First-principles data

hybrid DFT (HSE06) predicts that substitutional iron on the gallium site (Fe_Ga) in ZB GaAs (ground-state configuration in each charge state) has a principal value of the isotropic elastic dipole tensor, P, for q = 0 (positive = expansive) of -0.1 eV.